Computed values

Within optB88-vdW, monoclinic ordered Ge₀.₇₅Si₀.₂₅O₂ (C2/m) is found to have an electron effective mass m* of 0.29 m0.
Within DFT-PBEsol, cubic Cl₆K₂Te (at 4 GPa) is found to have an electron effective mass m* of 0.40 m0.
monoclinic S₂SeZn₃ (Cm) was studied in vdW-DF2, where its electron effective mass m* equals 0.12 m0.
Within WC, CdZn3S2Se2 (P3m1) is found to have an electron effective mass m* of 0.11 m0.